HSE run on Al3 In1 Ni4 in P4/mmm, no. 123 (remark: doubtful: it includes the strain energy of another functional's geometry) finished: enthalpy of formation = -0.6 eV/atom